Simulation summary

Calculations on BaZn2Sn2 in P4/nmm with DFT (r2SCAN) yield a phonon-limited resistivity at 300 K along the best direction in r2SCAN of 15.50 μΩ cm, a ratio of the highest to the lowest resistivity by direction in r2SCAN of 7.35, a phonon-limited resistivity at 77 K by Ziman's formula in r2SCAN of 4.59 μΩ cm, a rise of the phonon-limited resistivity with temperature at 300 K in r2SCAN of 0.344 % per K, a Drude lifetime of the electrons at 300 K in r2SCAN of 10.2 fs and a plasma energy in r2SCAN of 4.69 eV.